Simulation summary

TPSS gives Bi3InO (Pm-3m) a density of states within about 0.2 eV of the Fermi level of 0.718 states/eV per atom.
r²SCAN+SOC gives AgHg2Ga (R3m) a density of states within about 0.2 eV of the Fermi level of 0.304 states/eV per atom and a mean Fermi velocity of 9.090 10⁵ m/s.
r2SCAN gives SiGe4C (I-4m2) (at 3 GPa) a density of states within about 0.2 eV of the Fermi level of 0.034 states/eV per atom.
HISS predicts that FeIr7 (Fm-3m) (pressure: 5 GPa) (remark: not the ground state; doubtful) has a density of states within about 0.2 eV of the Fermi level of 0.551 states/eV per atom.